PET-MAD-S 1.6 (machine-learned potential) predicts that ferroelectric LiNbO3 ((0001) plane strained biaxially by -1.5%) has a strain energy per atom of 3.017 meV/atom and an average of the two in-plane principal stresses (tension taken as positive) of -3.251 GPa.
DFT-LDA gives Ge3Ni4Si (space group Pmn2_1) (uniaxial [001] strain of +3%, laterally clamped) (remark: doubtful) a strain energy per atom of 7.522 meV/atom.
DFT (PBEsol) predicts that HgSe2Zn (space group P3m1) ((10-10) plane strained biaxially by -1.6%) has a strain energy per atom of 3.596 meV/atom and an average of the two in-plane principal stresses (tension taken as positive) of -1.365 GPa.
PET-OMAD-S (machine-learned potential) predicts that Ruddlesden-Popper Mo2O7Sr3 (space group I4/mmm) ((001) plane strained biaxially by +2%) has a strain energy per atom of 9.154 meV/atom and an average of the two in-plane principal stresses (tension taken as positive) of 5.466 GPa.
PET-OMat-S (machine-learned potential) gives Co6Fe5NiPt2 (space group P4mm) (-1.5% [110] uniaxial strain) a strain energy per atom of 1.293 meV/atom and a uniaxial stress (tension positive) of -2.274 GPa.
SevenNet-0 (machine-learned potential) predicts that Ga3LuO6 (space group Cm) ((010) plane strained biaxially by +2.4%) has a strain energy per atom of 11.01 meV/atom and an average of the two in-plane principal stresses (tension taken as positive) of 5.949 GPa.
DFT-LDA gives Mo3VS7Se (space group P3m1) (-1.5% biaxial strain in the (0001) plane) (remark: doubtful) a strain energy per atom of 6.961 meV/atom and an average of the two in-plane principal stresses (tension taken as positive) of -4.402 GPa.
PET-OMAD-S (machine-learned potential) gives Ag3Cu3Sn2 (space group Pm) (under biaxial strain of +3% in the (001) plane, other dimensions fixed) a strain energy per atom of 17.99 meV/atom and an average of the two in-plane principal stresses (tension taken as positive) of 5.432 GPa.